DFT results

Ba3Mg7Zn4 in C2/m; DFT-r2SCAN; states at the Fermi level 0.52 per eV per atom
PuSe in R-3m; DFT-r2SCAN; states at the Fermi level 0.70 per eV per atom
Nb3Ta8W2 in P-1; DFT-r2SCAN; states at the Fermi level 1.04 per eV per atom
HfIrSn in P-62m; DFT-r2SCAN; states at the Fermi level 0.17 per eV per atom
SrHg2 in P6/mmm; DFT-r2SCAN; states at the Fermi level 0.54 per eV per atom
BaSi2Zn2 in I4/mmm; DFT-r2SCAN; states at the Fermi level 0.16 per eV per atom
Nb2Ru5Ir in Pbam; DFT-r2SCAN; states at the Fermi level 0.99 per eV per atom
AgCTh3 in Cmcm; DFT-r2SCAN; states at the Fermi level 0.77 per eV per atom